With r2SCAN+rVV10, we obtain for Sr5Au2O8 in I4/mmm a rigidity modulus of 44 GPa and an elastic modulus (E) of 117 GPa.
With r2SCAN meta-GGA, we obtain for Nb3N2 in C2/m a rigidity modulus of 74 GPa and an elastic modulus (E) of 205 GPa.